Within r2SCAN, Cd2MnOsO6 [P21/m, No. 11] is found to have a net magnetization of 0.00 μB per atom.
Within rev-vdW-DF2, hexagonal GST is found to have a net magnetization of 0.00 μB per atom.
Sr3PbO4 [Pm-3m] was studied in r2SCAN, where its net magnetization equals 0.00 μB per atom.
Within HSE06, K2SO4 [P63mc] is found to have a net magnetization of 0.00 μB per atom.
Cs2PtCr2S4 [Cmme, No. 67] was studied in PBE, where its net magnetization equals 0.00 μB per atom.
Within r²SCAN+rVV10, YScSe3 [Pnma] is found to have a net magnetization of 0.00 μB per atom.
Tl2CuMoF6 [Fm-3m, No. 225] was studied in r²SCAN+U (remark: the magnetic order is undecided), where its net magnetization equals 0.00 μB per atom.
EuMg2 [P6/mmm, No. 191] was studied in PBE, where its net magnetization equals 0.00 μB per atom.